Relaxed structures from a DFT study of Cu on Al's site at the Al core of the 30° Shockley partial in AlSb (F-43m)

They can include metastable forms and reference structures, such as a clean host or a free molecule. Learned potentials proposed many of the starting structures, and made any amorphous part.

The defect in the dipole's cell (Al287CuSb288, charge +2), relaxed in r2SCAN:
576
Lattice="23.3494 -21.4254 1.0394 22.1577 21.4254 -0.9375 0 0 17.4789" pbc="T T T"
Sb 13.609 10.254 -0.394
Al 16.145 11.147 -0.273
Al 31.294 11.121 -0.334
Sb 16.171 13.84 -0.26
Sb 18.726 6.687 -0.209
Sb 26.305 6.666 -0.169
Al 21.255 7.565 -0.171
Al 28.817 7.556 -0.223
Sb 21.225 10.241 -0.195
Sb 28.786 10.225 -0.239
Al 23.751 11.123 -0.187
Sb 23.752 13.799 -0.157
Al 18.716 14.707 -0.175
Al 26.271 14.687 -0.186
Sb 23.863 3.104 -0.076
Al 18.798 4.013 -0.129
Al 26.375 3.993 -0.096
Sb 18.786 17.387 -0.092
Sb 26.298 17.362 -0.108
Al 21.327 18.288 -0.059
Sb 14.118 -0.491 0.141
Sb 21.487 -0.453 0.072
Al 24 0.433 0.058
Al 16.573 0.456 0.057
Al 21.643 -3.125 0.195
Al 14.141 -3.174 0.303
Al 29.244 -3.134 0.285
Sb 31.904 -7.565 0.437
Sb 34.452 -3.912 0.446
Al 11.684 -6.876 0.498
Al 34.433 -6.62 0.541
Sb 11.711 -4.245 0.506
Sb 9.136 -7.646 0.636
Al 6.644 -3.155 0.765
Al 37.01 -3.049 0.886
Sb 6.699 -0.462 0.924
Al 4.253 0.486 1.03
Sb 44.885 -0.455 1.139
Al 42.383 0.458 1.193
Sb 37.173 -0.381 1.313
Sb 4.615 3.142 1.312
Al 7.182 4.01 1.393
Sb 7.24 6.69 1.498
Al 37.579 4.083 1.603
Sb 37.626 6.743 1.656
Al 9.79 7.545 1.708
Sb 12.44 3.072 1.829
Sb 35.073 3.26 1.822
Al 32.58 7.609 1.816
Sb 32.568 10.27 1.831
Al 12.34 11.169 1.769
Sb 14.908 6.684 1.873
Sb 17.423 10.256 1.924
Sb 10.436 -0.676 1.996
Al 14.966 4.005 1.96
Al 30.147 4.003 2.034
Sb 22.521 6.673 2.023
Sb 30.087 6.678 1.954
Al 17.442 7.574 1.959
Al 25.042 7.556 2.016
Sb 25.008 10.23 1.995
Al 19.958 11.133 1.985
Al 27.526 11.113 1.955
Sb 19.974 13.813 2.012
Sb 27.517 13.784 1.982
Al 22.504 14.7 2.036
Sb 20.072 3.117 2.08
Sb 27.643 3.106 2.095
Al 22.594 4 2.098
Sb 22.56 17.377 2.12
Al 25.085 18.281 2.103
Sb 32.719 -0.457 2.187
Al 27.769 0.435 2.244
Al 22.93 -17.386 2.345
Sb 25.271 -0.463 2.258
Sb 17.732 -0.449 2.303
Al 12.82 0.444 2.257
Al 20.239 0.448 2.26
Sb 20.409 -18.293 2.38
Sb 22.998 -14.712 2.438
Sb 22.919 -4.017 2.39
Al 17.877 -3.123 2.413
Al 25.439 -3.133 2.402
Al 17.979 -13.801 2.502
Al 25.526 -13.823 2.452
Sb 17.979 -11.132 2.535
Sb 25.547 -11.147 2.488
Al 28.078 -10.264 2.539
Al 20.497 -10.247 2.487
Sb 20.467 -7.575 2.473
Sb 28.066 -7.587 2.513
Al 22.987 -6.689 2.459
Sb 15.376 -4.034 2.503
Sb 30.554 -4.019 2.503
Al 15.42 -6.709 2.553
Al 30.597 -6.696 2.598
Al 10.399 -3.291 2.618
Al 33.075 -3.083 2.565
Al 35.042 0.717 2.618
Sb 33.164 -11.182 2.698
Al 12.934 -10.293 2.676
Sb 12.92 -7.63 2.709
Sb 35.711 -7.556 2.75
Al 7.872 -6.766 2.836
Sb 7.884 -4.1 2.898
Al 38.258 -6.695 2.962
Sb 38.323 -4.011 3.038
Al 8.161 0.453 2.998
Al 40.887 -3.138 3.141
Sb 3.084 -0.462 3.22
Al 0.596 0.463 3.269
Sb 41.151 -0.467 3.364
Al 38.656 0.413 3.442
Sb 8.503 3.078 3.561
Sb 38.813 3.108 3.732
Al 11.078 3.907 3.948
Sb 11.074 6.612 3.922
Al 36.369 7.616 3.857
Al 33.868 4.179 4.019
Sb 33.833 6.817 4.004
Al 13.606 7.551 4.035
Sb 13.609 10.248 3.976
Al 31.305 11.134 4.037
Al 28.825 7.567 4.143
Sb 28.794 10.237 4.13
Al 16.147 11.134 4.101
Sb 16.173 13.82 4.117
Sb 16.253 3.115 4.186
Sb 31.428 3.108 4.202
Al 18.786 4.006 4.244
Sb 18.718 6.684 4.162
Sb 26.313 6.673 4.201
Al 21.249 7.565 4.199
Sb 21.224 10.242 4.174
Al 23.751 11.128 4.182
Sb 23.761 13.806 4.211
Al 18.713 14.698 4.201
Al 26.285 14.696 4.183
Sb 23.871 3.11 4.294
Al 26.381 4 4.272
Sb 18.778 17.376 4.287
Sb 26.339 17.376 4.26
Al 21.315 18.282 4.317
Sb 21.529 -0.451 4.441
Al 24.03 0.441 4.435
Al 31.52 0.416 4.4
Sb 24.174 -18.287 4.523
Al 26.711 -17.384 4.544
Sb 29.022 -0.462 4.453
Al 16.406 0.45 4.454
Al 19.156 -17.389 4.578
Sb 26.786 -14.709 4.64
Al 21.741 -13.817 4.631
Sb 19.147 -4.017 4.595
Sb 26.724 -4.024 4.607
Al 21.657 -3.123 4.567
Sb 13.878 -0.471 4.567
Sb 19.222 -14.713 4.668
Al 29.325 -13.825 4.713
Sb 21.753 -11.141 4.668
Sb 29.36 -11.143 4.736
Al 16.723 -10.251 4.731
Al 24.278 -10.254 4.669
Sb 16.698 -7.583 4.723
Sb 24.257 -7.578 4.652
Al 19.209 -6.688 4.66
Al 26.785 -6.698 4.683
Al 14.097 -3.142 4.677
Al 29.248 -3.127 4.653
Sb 14.217 -11.157 4.828
Sb 31.914 -7.561 4.802
Sb 34.48 -3.909 4.797
Al 31.899 -10.257 4.858
Al 11.624 -6.7 4.877
Al 34.446 -6.618 4.901
Sb 11.59 -4.003 4.891
Sb 9.129 -7.624 5.008
Al 6.709 -3.164 5.131
Al 37.067 -3.106 5.227
Sb 6.974 -0.48 5.238
Al 35.118 0.718 5.243
Al 4.446 0.454 5.365
Sb 44.845 -0.462 5.531
Al 42.36 0.459 5.586
Sb 37.445 -0.474 5.653
Sb 4.643 3.125 5.672
Al 7.2 4.001 5.742
Al 37.617 4.097 5.929
Sb 7.25 6.683 5.855
Sb 37.639 6.752 6.017
Sb 35.134 3.235 6.14
Al 9.796 7.545 6.07
Al 12.34 11.17 6.136
Sb 12.399 3.046 6.223
Sb 14.895 6.667 6.249
Al 32.575 7.634 6.208
Sb 32.566 10.287 6.216
Al 14.943 3.982 6.34
Sb 30.088 6.683 6.322
Al 17.432 7.563 6.333
Sb 17.42 10.246 6.3
Al 27.525 11.11 6.325
Sb 20.076 3.12 6.446
Al 30.148 4.009 6.365
Sb 22.522 6.677 6.391
Al 25.042 7.559 6.383
Sb 25.007 10.23 6.364
Al 19.956 11.127 6.357
Sb 19.976 13.806 6.384
Sb 27.512 13.779 6.358
Al 22.506 14.698 6.404
Sb 32.984 -0.386 6.541
Sb 27.648 3.108 6.463
Al 22.596 4.004 6.464
Sb 22.566 17.376 6.485
Al 25.092 18.286 6.461
Sb 17.756 -0.453 6.606
Sb 25.285 -0.458 6.644
Al 27.789 0.438 6.628
Al 20.253 0.451 6.596
Sb 20.403 -18.29 6.745
Al 22.925 -17.381 6.716
Sb 22.996 -14.707 6.808
Al 25.523 -13.811 6.823
Sb 20.471 -7.57 6.848
Al 22.991 -6.685 6.832
Sb 15.378 -4.037 6.844
Sb 22.926 -4.012 6.766
Al 17.877 -3.125 6.767
Al 25.446 -3.129 6.774
Al 12.665 0.427 6.81
Al 17.99 -13.793 6.866
Sb 17.984 -11.126 6.907
Sb 25.551 -11.135 6.856
Al 28.085 -10.251 6.909
Al 20.501 -10.241 6.859
Sb 28.082 -7.571 6.88
Al 15.426 -6.71 6.907
Sb 30.589 -3.991 6.861
Al 33.117 -3.046 6.904
Al 12.936 -10.29 7.009
Sb 12.924 -7.631 7.005
Al 30.616 -6.676 6.96
Sb 33.166 -11.183 7.065
Sb 35.71 -7.557 7.119
Al 7.868 -6.777 7.221
Al 10.373 -3.286 7.194
Al 38.261 -6.714 7.34
Sb 7.863 -4.115 7.308
Sb 38.325 -4.033 7.419
Al 40.883 -3.142 7.522
Sb 3.128 -0.455 7.521
Al 0.632 0.463 7.6
Al 8.002 0.482 7.554
Sb 10.369 -0.668 7.81
Sb 41.132 -0.467 7.771
Al 38.661 0.489 7.825
Sb 8.464 3.11 7.953
Sb 38.822 3.154 8.094
Al 36.373 7.627 8.215
Al 11.056 3.925 8.33
Al 33.862 4.089 8.324
Sb 11.064 6.626 8.295
Sb 13.606 10.255 8.348
Sb 33.86 6.748 8.358
Al 13.601 7.557 8.407
Al 31.295 11.124 8.419
Sb 18.724 6.69 8.533
Al 28.818 7.558 8.511
Sb 21.224 10.243 8.546
Sb 28.787 10.226 8.501
Al 16.148 11.135 8.477
Sb 16.176 13.822 8.498
Sb 16.273 3.116 8.553
Sb 31.403 3.137 8.565
Al 18.795 4.017 8.61
Al 26.376 3.999 8.637
Sb 26.306 6.67 8.57
Al 21.253 7.568 8.569
Al 23.749 11.125 8.553
Sb 23.751 13.801 8.584
Al 18.718 14.699 8.573
Al 26.271 14.687 8.555
Sb 26.297 17.362 8.634
Al 31.64 0.478 8.7
Sb 23.865 3.108 8.662
Sb 18.789 17.378 8.66
Al 21.331 18.284 8.688
Sb 29.131 -0.451 8.798
Sb 21.491 -0.448 8.814
Al 24.003 0.437 8.804
Al 16.568 0.459 8.797
Sb 24.183 -18.287 8.884
Al 26.721 -17.387 8.9
Al 21.645 -3.12 8.935
Sb 14.115 -0.49 8.882
Al 19.179 -17.378 8.951
Sb 19.228 -14.704 9.037
Sb 26.79 -14.711 9
Al 21.747 -13.811 9.002
Sb 21.762 -11.136 9.038
Al 24.286 -10.247 9.039
Sb 24.269 -7.571 9.021
Al 19.197 -6.684 9.029
Sb 19.132 -4.01 8.965
Sb 26.747 -4.011 8.973
Al 14.139 -3.173 9.043
Al 29.277 -3.122 9.014
Al 29.331 -13.835 9.075
Sb 29.361 -11.149 9.103
Al 16.713 -10.248 9.098
Sb 16.682 -7.578 9.094
Al 26.798 -6.687 9.051
Sb 14.196 -11.133 9.195
Al 31.898 -10.26 9.225
Sb 31.909 -7.563 9.171
Al 11.684 -6.874 9.24
Sb 11.71 -4.244 9.248
Sb 34.458 -3.918 9.165
Al 34.44 -6.629 9.272
Sb 9.137 -7.645 9.384
Al 6.644 -3.155 9.507
Al 37.033 -3.146 9.593
Sb 6.698 -0.462 9.668
Al 4.251 0.486 9.776
Sb 44.909 -0.461 9.893
Al 42.416 0.459 9.949
Sb 37.362 -0.474 9.965
Sb 4.614 3.142 10.053
Al 7.182 4.011 10.133
Sb 7.24 6.691 10.237
Al 37.648 4.099 10.314
Sb 37.637 6.754 10.382
Al 9.79 7.547 10.447
Al 35.108 0.715 10.522
Sb 35.117 3.317 10.545
Al 12.338 11.173 10.51
Sb 12.439 3.073 10.57
Sb 14.908 6.686 10.614
Al 32.591 7.591 10.564
Sb 32.574 10.256 10.583
Sb 10.435 -0.674 10.736
Al 14.965 4.007 10.7
Sb 30.089 6.683 10.69
Al 17.442 7.574 10.704
Sb 25.008 10.231 10.734
Sb 17.424 10.254 10.675
Al 19.959 11.133 10.729
Al 27.526 11.113 10.693
Sb 27.518 13.784 10.722
Sb 20.071 3.118 10.818
Sb 27.644 3.105 10.826
Al 22.592 4.002 10.834
Al 30.139 4.014 10.753
Sb 22.521 6.675 10.762
Al 25.041 7.558 10.754
Sb 19.975 13.811 10.76
Al 22.504 14.699 10.779
Al 25.085 18.281 10.846
Sb 22.56 17.376 10.867
Sb 25.311 -0.457 10.984
Sb 17.727 -0.45 11.041
Sb 32.822 -0.444 11.005
Al 12.818 0.446 10.998
Al 20.234 0.448 10.996
Al 27.823 0.436 10.96
Sb 20.417 -18.289 11.116
Al 22.938 -17.383 11.085
Sb 22.93 -4.011 11.126
Al 25.452 -3.128 11.136
Sb 23.002 -14.708 11.177
Al 17.993 -13.794 11.236
Al 25.53 -13.818 11.191
Sb 25.552 -11.14 11.226
Al 20.502 -10.242 11.224
Sb 20.473 -7.57 11.209
Al 22.994 -6.684 11.196
Sb 15.375 -4.035 11.243
Sb 30.578 -4.001 11.24
Al 17.875 -3.124 11.151
Sb 17.984 -11.128 11.27
Al 28.085 -10.256 11.277
Sb 28.078 -7.575 11.251
Al 15.42 -6.711 11.291
Al 30.611 -6.685 11.333
Al 33.121 -3.111 11.312
Sb 33.163 -11.179 11.438
Al 12.936 -10.297 11.413
Al 10.398 -3.289 11.358
Sb 12.921 -7.634 11.45
Sb 35.704 -7.548 11.497
Al 7.872 -6.764 11.579
Sb 7.885 -4.099 11.64
Al 38.252 -6.7 11.713
Al 8.162 0.455 11.738
Sb 38.309 -4.008 11.8
Al 40.876 -3.139 11.884
Sb 3.083 -0.462 11.969
Al 0.594 0.463 12.027
Sb 41.13 -0.462 12.101
Al 38.65 0.471 12.205
Sb 8.503 3.081 12.302
Sb 38.825 3.149 12.481
Al 36.374 7.589 12.596
Al 11.079 3.91 12.688
Sb 11.074 6.616 12.662
Sb 33.853 6.739 12.746
Sb 13.608 10.255 12.718
Al 33.847 4.075 12.799
Al 13.606 7.555 12.776
Al 16.144 11.144 12.847
Al 31.306 11.129 12.778
Sb 16.253 3.114 12.925
Sb 31.381 3.123 12.943
Sb 18.719 6.681 12.904
Sb 26.312 6.671 12.936
Al 21.25 7.563 12.94
Al 28.824 7.567 12.88
Sb 21.226 10.24 12.915
Sb 28.793 10.237 12.868
Al 23.752 11.126 12.923
Sb 16.167 13.836 12.87
Al 18.709 14.707 12.943
Al 26.286 14.695 12.923
Sb 23.869 3.108 13.027
Al 18.787 4.004 12.984
Al 26.378 3.999 13.005
Sb 23.764 13.804 12.953
Sb 18.766 17.388 13.035
Sb 26.341 17.375 13
Al 21.307 18.284 13.06
Sb 21.531 -0.454 13.168
Sb 29.063 -0.46 13.177
Al 16.405 0.449 13.193
Al 24.034 0.438 13.152
Al 31.557 0.465 13.211
Sb 24.174 -18.286 13.266
Al 19.179 -17.38 13.318
Al 26.711 -17.383 13.286
Sb 19.146 -4.021 13.331
Sb 26.733 -4.018 13.343
Al 21.657 -3.126 13.301
Sb 13.876 -0.472 13.307
Sb 19.226 -14.705 13.408
Sb 26.785 -14.708 13.38
Al 21.747 -13.814 13.37
Sb 21.756 -11.138 13.407
Al 24.282 -10.251 13.407
Sb 24.261 -7.575 13.39
Al 19.207 -6.695 13.397
Al 26.79 -6.695 13.421
Al 14.097 -3.144 13.416
Al 29.261 -3.127 13.394
Al 29.325 -13.825 13.452
Sb 29.359 -11.141 13.475
Al 16.72 -10.265 13.468
Sb 16.695 -7.593 13.461
Sb 31.907 -7.557 13.546
Sb 14.212 -11.176 13.565
Al 31.897 -10.255 13.598
Al 11.625 -6.704 13.616
Sb 11.59 -4.006 13.63
Sb 34.46 -3.9 13.573
Sb 9.13 -7.628 13.749
Al 34.436 -6.615 13.654
Al 6.71 -3.161 13.871
Al 37.022 -3.038 13.957
Sb 6.977 -0.478 13.978
Al 4.449 0.455 14.108
Sb 44.809 -0.457 14.278
Sb 37.292 -0.352 14.322
Al 42.311 0.461 14.35
Sb 4.644 3.127 14.413
Al 7.201 4.003 14.483
Sb 7.251 6.686 14.595
Al 37.591 4.072 14.697
Sb 37.628 6.741 14.769
Al 9.796 7.548 14.81
Cu 35.071 0.617 14.864
Sb 35.128 3.147 14.908
Al 32.583 7.596 14.945
Sb 32.569 10.26 14.948
Al 12.341 11.175 14.879
Sb 12.4 3.047 14.963
Sb 14.896 6.667 14.987
Sb 17.422 10.247 15.038
Al 14.944 3.981 15.078
Al 30.126 4.014 15.13
Sb 22.524 6.672 15.13
Sb 30.081 6.684 15.062
Al 17.434 7.563 15.073
Al 25.044 7.555 15.121
Sb 25.008 10.227 15.104
Al 19.957 11.129 15.095
Al 27.525 11.108 15.064
Sb 19.977 13.809 15.121
Sb 27.513 13.777 15.097
Al 22.507 14.699 15.142
Sb 20.078 3.116 15.184
Sb 27.631 3.102 15.199
Al 22.598 3.999 15.202
Sb 22.566 17.377 15.221
Al 25.091 18.286 15.198
Sb 17.758 -0.457 15.342
Al 20.257 0.446 15.328
Al 27.769 0.43 15.34
Sb 25.268 -0.465 15.363
Sb 32.874 -0.374 15.385
Sb 20.395 -18.289 15.496
Al 22.921 -17.384 15.46
Sb 22.994 -14.709 15.549
Sb 22.919 -4.018 15.502
Al 17.877 -3.13 15.505
Al 25.441 -3.135 15.509
Al 12.667 0.426 15.55
Al 17.987 -13.81 15.612
Al 25.522 -13.814 15.563
Sb 17.977 -11.137 15.648
Sb 25.548 -11.138 15.596
Al 20.497 -10.251 15.599
Sb 20.465 -7.577 15.587
Sb 28.073 -7.576 15.622
Al 15.425 -6.718 15.646
Al 22.987 -6.693 15.57
Sb 15.377 -4.043 15.582
Sb 30.57 -3.998 15.614
Al 12.934 -10.305 15.749
Al 28.082 -10.257 15.65
Sb 12.923 -7.642 15.744
Al 30.607 -6.686 15.708
Al 33.09 -3.045 15.695
Sb 33.166 -11.178 15.805
Sb 35.705 -7.546 15.866
Al 10.374 -3.285 15.932
Al 7.867 -6.775 15.957
Sb 7.864 -4.114 16.047
Al 38.241 -6.662 16.075
Sb 38.287 -3.956 16.167
Al 40.858 -3.117 16.262
Sb 3.121 -0.453 16.257
Al 0.622 0.463 16.335
Al 8.006 0.483 16.292
Sb 10.371 -0.668 16.548
Sb 41.016 -0.438 16.517
Al 38.494 0.492 16.605
Sb 8.466 3.112 16.692
Sb 38.799 3.155 16.867
Sb 11.066 6.627 17.034
Al 36.36 7.609 16.972
Al 11.057 3.926 17.069
Al 33.86 4.032 17.097
Sb 33.851 6.715 17.101
Al 13.603 7.557 17.145
Sb 16.275 3.114 17.292
Sb 31.379 3.121 17.309
Sb 29.007 -0.47 17.548
Al 31.486 0.445 17.474
Sb 24.181 -18.288 17.626
Al 26.719 -17.387 17.64
Al 19.158 -17.386 17.7
Sb 26.788 -14.711 17.74
Al 21.741 -13.818 17.744
Sb 19.129 -4.015 17.704
Sb 26.721 -4.027 17.715
Sb 19.222 -14.711 17.785
Al 29.33 -13.837 17.815
Sb 29.359 -11.151 17.843
Sb 21.755 -11.143 17.779
Al 16.709 -10.259 17.842
Al 24.279 -10.256 17.78
Sb 16.678 -7.585 17.834
Sb 24.257 -7.581 17.761
Al 19.194 -6.691 17.77
Al 26.784 -6.701 17.793
Sb 14.19 -11.144 17.938
Al 31.896 -10.262 17.967
